Simulation summary

The reaction [C6H5O3P]H* + HfCl4 → [C6H5O3P]HfCl3* + HCl at a full inhibitor layer of phenylphosphonic acid (bound by PhPO3H2 + OH* → PC6H5O3* + H* + H2O; 3.3 per nm²), less one molecule per cell, on OH-terminated amorphous HfO2 (6.7 OH nm⁻²) (1.19 nm² surface unit cell, gas-phase pressure of 10 Pa) was studied in transition-state theory on r2SCAN+rVV10 (remark: not checked against measurements; one patch of a glass that a learned potential made; with estimated vibrations), where its Arrhenius activation energy of the reaction from the adsorbed state (250 °C) equals 0.60 eV, its log10 of the prefactor of the reaction from the adsorbed state in s⁻¹ (250 °C) equals 13.1, its log10 of the rate constant of the reaction from the adsorbed state in s⁻¹ (250 °C) equals 7.3, its log10 of the reverse rate constant in s⁻¹ (250 °C) equals 10.5, its Arrhenius activation energy of desorption of the gaseous product (250 °C) equals 0.33 eV and its log10 of the prefactor of desorption of the gaseous product in s⁻¹ (250 °C) equals 15.9.

Within transition-state theory on HSE06-D3(BJ)//r2SCAN+rVV10, the reaction C7H5O2* + H* → PhCOOH at a full inhibitor layer of benzoic acid (bound by PhCOOH + OH* → C7H5O2* + H2O; 4.5 per nm²) on OH-terminated amorphous Al2O3 (7.2 OH nm⁻²) (1.11 nm² periodic slab model) (remark: r2SCAN+rVV10 missed its lab check on layers' densities and losses; one patch of a glass that a learned potential made; the saddle may be that of another motion; the slab has a lower form) is found to have a log10 of the net rate per site in s⁻¹, ignoring competing reactions (150 °C) of -1.8, a log10 of the net rate per site in s⁻¹, ignoring competing reactions (250 °C) of 1.1, a log10 of the net rate per site in s⁻¹, ignoring competing reactions (350 °C) of 3.1 and a log10 of the net rate per site in s⁻¹, ignoring competing reactions (450 °C) of 4.5.